First-principles data

| Crystal | Space group | Method | Free-carrier plasma energy without interband screening [eV] | Lowest of the three principal unscreened plasma energies [eV] | Lowest-energy plasmon [eV] | −Re(ε)/Im(ε) at a wavelength of 633 nm | Solar energy absorption of an opaque layer [%] | VLT (10 nm film) [%] |
|---|---|---|---|---|---|---|---|---|
| orthorhombic La2Pd4Al3 | Cmce, no. 64 | r²SCAN | 2.43 | 2.24 | 12.88 | 0.18 | 41 | 29 |